1. rhombohedral CaZn (space group No. 166), Li$_{Zn}$ defect, 1 out of 14: hybrid DFT (HSE06) substitution energy 0.7 eV
2. Nb5V (space group C2/m): DFT (r2SCAN) volume 17 Å³ per atom
3. Ga3AlN2Sb2 (space group P1), neutral Ga vacancy (site 1 of 6), 32-atom cell, from the pure elements: SCAN+rVV10 (remark: doubtful: it includes the strain energy of another functional's geometry) formation energy 0.9 eV
4. (110)-oriented tetragonal IrNi$_3$CuAl$_5$ surface (space group No. 99), film 4.1 angstroms in thickness: DFT (r2SCAN) mean distance to the nearest neighbour 2.453 Å, distance between the film's outermost nuclei 2.283 Å, shortest distance between two atoms 2.402 Å
5. orthorhombic HfZr$_5$N$_3$ (space group No. 65), neutral V$_{Hf}$ defect, supercell size: 36 atoms, reference: pure elements: r2SCAN+SOC (remark: doubtful: it includes the strain energy of another functional's geometry) formation energy 4.1 eV
6. orthorhombic GeSi$_8$C$_3$ (space group No. 25): GFN1-xTB (tight binding) density of states within about 0.4 eV of the Fermi level 0.137 states/eV per atom
7. MnNi5P (space group P4/mmm), neutral Ni-on-P antisite, 28-atom cell, from the pure elements: hybrid DFT (HSE06) (remark: doubtful: it includes the strain energy of another functional's geometry) formation energy 3.6 eV
8. (010)-oriented monoclinic Pb$_4$SnSe$_4$Te surface (space group No. 8), film 4.3 angstroms in thickness: DFT-PBEsol electron affinity 3.4 eV
9. monoclinic Mg$_2$PdAu$_6$ (space group No. 12), Pb$_{Mg}$ defect, 1 out of 8: optPBE-vdW density of states within about 0.4 eV of the Fermi level 0.294 states/eV per atom
10. hexagonal yttrium selenide fluoride (YSeF) (space group No. 194), (11-20) face, film 7.9 angstroms in thickness: vdW-DF2 electron affinity 3.7 eV
11. (110)-oriented cubic K$_2$YO$_6$I surface (space group No. 225), film 8.7 angstroms in thickness: r2SCAN+D3(BJ) surface energy 1.5 J/m²
12. orthorhombic SrCaSn$_2$O$_6$ (space group No. 31), Cl$_{O}$ defect (site 4 of 4), 1 out of 24: WC (remark: doubtful: it includes the strain energy of another functional's geometry) substitution energy 3.1 eV